Task: estimate the DFT-r2SCAN result for Cd5ZnSe6 (P31m).
Answer: volume per atom 27.7 Å^3/atom